First-principles data

PBEsol on HSE06 geometries gives Y_{Zr}–La_{Zr} in baddeleyite (ZrO₂) (charge -1, spin 1/2, about C1 symmetry, nucleus: Zr with 7 O at 2.02 to 2.37 Å, 2.08 Å from the atom with the most spin) (remark: this charge is never the stable one; the isotropic part is numerically unsure by about 3 MHz; the isotropic part lacks core polarization) an isotropic component of the ⁹¹Zr hyperfine tensor of 10.1 MHz.